DFT results

| Crystal | Space group | Method | Remark | E_form [eV/atom] |
|---|---|---|---|---|
| ZrNiSi | C2/m, monoclinic | SevenNet-0 (machine-learned potential) | - | -0.85 |
| Zr2MoAg | P4/mmm | RPA@r2SCAN | - | -0.06 |
| TeOCl2 | Pca21 | r2SCAN+D3(BJ) | doubtful: it relaxed to a cell whose proportions differ from the given one's by over 8% | -0.87 |
| CsLiSnBr₆ | P312, trigonal | MACE-MPA-0+D3(BJ) (machine-learned potential) | - | -1.41 |